DFT results

compound  space group  case  method  density of states within about 0.4 eV of the Fermi level [states/eV per atom]
Si2CGe  P3m1  Sb substituting for Ge, 1 in 9  r2SCAN+SOC  0.192
Pt2Mo-type VNi2  Immm  -  r2SCAN  0.816
ordered Mg₀.₂₅Zn₀.₇₅  No. 194  -  r2SCAN  0.234
CrNi₂S₄  No. 227  -  AM05  0.622